[DFT (LDA)] LaYSc2Au4In4 (space group C2/m, No. 12): DOS within ~0.4 eV of E_F = 0.674 states/eV per atom
[DFT-PBEsol] CaLaPtCu (space group P3m1, No. 156) (remark: without LO-TO splitting): top zone-centre optical mode = 207 cm⁻¹
[DFT-PBEsol] CaAs2 (space group P21/m): formation energy per atom = -0.76 eV atom⁻¹
[DFT-PBEsol] BaMgGaSn2 (space group I-4m2, No. 119): DOS within ~0.2 eV of E_F = 0.438 states/eV per atom, G_VRH = 10.40 GPa, Young's modulus E in the Hill approximation = 28.78 GPa, elastic stiffness constant C11 = 53.85 GPa, elastic stiffness constant C12 = 32.11 GPa, elastic stiffness constant C13 = 35.98 GPa